Computed values

At the WC level, Mo₃Al₅ (space group Cmmm) shows a D(E) averaged from about 0.2 eV below to about 0.2 eV above E_F of 0.668 states/eV per atom.

At the r²SCAN level, tetragonal zircon bismuth vanadate (+1.6% uniaxial strain along [100], other dimensions held) shows a strain energy of 2.195 meV atom⁻¹ and a uniaxial stress σ (positive in tension) of 2.937 GPa.

At the SevenNet-0 (machine-learned potential) level, Ba₃Ca₃BiSb₂H₃ (space group R32) shows a transverse acoustic velocity v_T in polycrystalline form of 1.098 km/s and a Θ_D (elastic) of 119.2 K.

According to rVV10, BaSeSO6 (space group R3) has an effective mass of electrons of 1.59 mₑ.